Computed values

r2SCAN meta-GGA predicts that Rb2HgAcF8 in P-1 has a volume per atom of 18.6 A^3/atom.
r2SCAN shifted to the HSE06 gap predicts that CsBaPuO4 in I4mm has a lowest photon energy with direct absorption coefficient α_dir ≥ 1 μm⁻¹ of 3.14 eV, a computed E_onset − E_g of 0.33 eV, a lowest photon energy with direct absorption coefficient α_dir ≥ 10 μm⁻¹ of 3.45 eV, an α_direct at λ = 589 nm of 0.00 per μm and a photovoltaic efficiency limit of a 0.5 μm film from direct optical transitions of 2.0 %.